Calculated properties

formula; space group; system; method; calculated E_gap [eV]
Fe₄MnV; F4̄3m, #216; lattice fixed to that of VMoFe₄; PBEsol+DMFT; 0.0
Ag2ZnCl4; Aem2; -; GFN1-xTB (tight binding); 2.9